First-principles data

Within MACE-MPA-0 (machine-learned potential), Ba5Sb2OS (P4/mmm, no. 123) is found to have a modulus of rigidity (Hill average) of 19.07 GPa, a VRH Young's modulus of 47.85 GPa, a C11 of 62.83 GPa, a C12 of 16.58 GPa, a C13 of 17.81 GPa and a C33 of 62.37 GPa.

Within HSE06, Ag2Te2Se (C2/m, no. 12) (+2.4% shear deformation between [100] and [010]) is found to have a lowest zone-center optical phonon frequency (negative if imaginary) of 37.37 cm-1.

Within PBEsol, KLuSe2 (P-3m1) (+1% biaxial strain in the (10-10) plane) is found to have a lowest zone-center optical phonon frequency (negative if imaginary) of 75.59 cm-1, a mean high-frequency relative permittivity of 5.701 and an isotropically averaged refractive index n(λ → ∞) of 2.388.

AuPbAs (P3m1, no. 156) was studied in PBEsol, where its lowest zone-center optical phonon frequency (negative if imaginary) equals 46.90 cm-1.

Within PBEsol, MoPt4 (I4/m, no. 87) ((001)-plane biaxial strain: +0.5%) is found to have a density of states within about 0.2 eV of the Fermi energy of 0.907 states/eV per atom, a strain energy E_s of 0.912 meV per atom and an average in-plane stress (tensile positive) of 1.963 GPa.

Within PBEsol, BaCu2GeSe4 (I222) (-1.5% biaxial strain in the (001) plane) is found to have a lowest zone-center optical phonon frequency (negative if imaginary) of -35.74 cm-1.

V5Zn (Cmmm, no. 65) was studied in HSE06 (remark: without LO-TO splitting), where its highest optical phonon frequency at Γ equals 322 cm-1.

Within PBEsol, Y2AgSn (P4/mmm, no. 123) is found to have a ΔH_f of -0.57 eV/atom.

Within PBEsol, NbAsS (Immm, no. 71) (uniaxial strain ε = +1.5% along [001]) is found to have a volume of 17.1 Å³ per atom.

In2Al2As3Sb (Amm2, no. 38) was studied in PBEsol, where its B_0 equals 58 GPa.

Within PBEsol, AuCuGa2Se4 (I-42m) is found to have a C44 of 30.54 GPa, a highest Gamma-point phonon wavenumber of the calculated cell of 249.2 cm-1, a Poisson's ratio ν_H in the Hill approximation of 0.352, a longitudinal sound speed in the polycrystalline material of 3.883 km/s, a transverse elastic wave velocity in the polycrystal of 1.855 km/s and an elastic Debye temperature θ_D of 219.0 K.

Within HSE06, NbCoNiSi2 (F222) (remark: doubtful) is found to have a volume of 12.9 Å³ per atom.